Task: estimate the PBEsol result for Ni6SiGe (P4/mmm) (-2% uniaxial strain along [100]).
Answer: calculated VBM–CBM gap 0.00 eV